| compound | case | theory | remark | change in adsorption energy from the clean surface (positive if weaker) [eV] |
|---|---|---|---|---|
| Mo(PhMe)2 adsorbed on Mo(110) precovered with 9.1 O per nm² | 1.75 nm² cell | optB88-vdW//rev-vdW-DF2 | the same calculation in rev-vdW-DF2 missed its lab check on clean surfaces; includes a transfer of charge that depends on the cell, and is probably overstated; it binds differently on the clean surface | 0.04 |
| Ir(hfac)(CO)2 adsorbed on Ir(211) precovered with 7.7 NH per nm² | 1.82 nm² cell, hfac: hexafluoroacetylacetonate | rev-vdW-DF2 | this method missed its lab check on clean surfaces; an adsorbed state may be short-lived; it may split as it lands; it binds differently on the clean surface | 2.58 |
| atomic H adsorbed on Rh(111) precovered with 2.5 Me-amd per nm² | 1.57 nm² cell, Me-amd: N,N'-dimethylacetamidinate | RPBE//rev-vdW-DF2 | the same calculation in rev-vdW-DF2 missed its lab check on clean surfaces; the clean surface's cell may differ in width | 0.03 |
| Ru(hfac)2(CO)2 adsorbed on Ru(0001) precovered with 12.6 Si per nm² | 1.59 nm² cell, hfac: hexafluoroacetylacetonate | RPBE//rev-vdW-DF2 | the same calculation in rev-vdW-DF2 missed its lab check on clean surfaces; an adsorbed state may be short-lived; the layer has a lower arrangement that the search missed; the search may have missed a lower arrangement of the layer; the clean surface was searched harder than the layer | -0.03 |